With PBE, we obtain for a neutral V_Y center (site 1 of 2) in AlScY2N4 [P2/m, no. 10] (32-site supercell, all Δμ = 0 relative to the elemental phases) a formation energy of 8.1 eV.
With LDA, we obtain for a neutral V_Ga center (site 1 of 3) in Al2Ga3InN6 [Cm, no. 8] (36-site supercell, all Δμ = 0 relative to the elemental phases) a formation energy of 8.0 eV.
With r2SCAN, we obtain for a neutral O_i center in thorium silicate [I4_1/amd, no. 141] (36-site supercell, all Δμ = 0 relative to the elemental phases) a formation energy of 1.6 eV.
Calculations on a neutral Ge-on-Si antisite in GeSi2O6 [C2] (36-atom cell, from the pure elements) with PBE yield a formation energy of 3.6 eV.
With MACE-MPA-0 (machine-learned potential), we obtain for a neutral Ti_Ta center in TaTiSi4 [F222, no. 22] (36-site supercell, all Δμ = 0 relative to the elemental phases) a formation energy of -0.3 eV.
With PBEsol, we obtain for a neutral Bi_Sc center in BiScO2Te [Fmm2, no. 42] (-2% biaxial strain in the (110) plane of the ordered structure, 25-atom supercell, referenced to the pure elements) a formation energy of 4.9 eV.
With r2SCAN, we obtain for a neutral V_As center (site 2 of 5) in Ga6PAs5 [P3m1, no. 156] (36-site supercell, all Δμ = 0 relative to the elemental phases) (remark: doubtful: it includes the strain energy of another functional's geometry) a formation energy of 3.6 eV.
Calculations on a neutral V_Ti center in zinc-blende titanium carbide (Ti-rich limit, 32-atom supercell) with LDA yield a formation energy of 8.3 eV.